Computed values

DFT (r2SCAN) run on Er₃CuAl₃Sn₂ intermetallic (P-62m) finished: K_0 = 82 GPa